Calculated properties

La3AuSi3 [C2/m]; r²SCAN; G 47 GPa; Young modulus 118 GPa
γ-Ni31Si12, fluorine in an interstitial position (F_i); r²SCAN; relaxation volume Ω_rel of an interstitial fluorine atom 15.3 Å3; change in total cell magnetisation on addition of one fluorine atom 0.00 μ_B
Zn3MnFe8O16 [P-4m2]; r2SCAN+U; G 72 GPa; Young modulus 192 GPa
Sr2CuAl7 [I4/mmm]; r²SCAN; cell volume per atom 21.1 Å³ per atom
B2 cobalt monoaluminide, neutral missing cobalt atom (v_Co); r²SCAN; ΔM_tot per vacancy 1.66 μ_B
ordered Mg0.75Cd0.25Te [P-43m]; r2SCAN+rVV10; ρ 4.29 g/cm3; formation energy with respect to competing phases 2 meV atom⁻¹; E_coh 3.00 eV per atom
LuFe10Si2 [Immm]; r²SCAN; largest atomic magnetic moment 2.83 μ_B; saturation magnetization 1.69 T; abs(P(EF)) 24 %; magnetic energy difference ΔE = E_other − EFM (lowest-energy other order) 161 meV per magnetic atom
HgInGaSe4(101) surface [I-4]; r2SCAN+rVV10; E_surf 0.50 J/m2
KTmHgS3(010) surface [Cmcm]; r2SCAN+rVV10 (remark: 4f levels left out); ionisation potential from a semi-local functional 3.70 eV; electron affinity χ from a semilocal functional 1.38 eV
Nd3Cu4Sn4 [Immm]; r²SCAN; enthalpy of formation -0.58 eV per atom
Y7Sn3C2 [I4/mmm]; r2SCAN+rVV10; ρ 5.61 g/cm3; formation energy with respect to competing phases -1 meV atom⁻¹; E_coh 5.52 eV per atom; D(EF) 0.36 per eV per atom
ordered Mg0.5Cd0.5SnAs2 [I-4], temperature: 300, carriers: holes, doping: 19; phonons at Γ and the response to a field (r2SCAN+rVV10); zero-frequency dielectric constant ε(0) given to AMSET 13.9; effective POP energy 27 meV
BaIr3Ga2(11-21) surface [P6/mmm]; RPBE; RPBE adsorption energy of H -0.71 eV; RPBE Ead(CO) -2.115 eV; RPBE adsorption energy difference ΔE_H − ΔE_CO 1.40 eV
La2Mg5Ag3 [Cmc21]; r2SCAN+rVV10; K0 49 GPa
thiospinel nickel cobalt sulphide; r2SCAN+rVV10; K0 140 GPa
Hf2NbSi2(111) surface [P4/mbm]; r²SCAN; WF 4.22 eV